DFT results

LAK on r2SCAN geometries predicts that a Zn atom (bonded to 4 O; 3.82 Å from the defect) at an O vacancy (charge 0; the missing O was bonded to 1 In and 2 Zn; nearest metals Zn at 1.9 Å, In at 1.9 Å, Zn at 2.3 Å, Ga at 2.8 Å and Ga at 3.0 Å) in non-crystalline InGaZnO4 (remark: such values missed their lab check; a learned potential made the glass) has a ⁶⁷Zn NQCC (C_Q) of 22.0 MHz.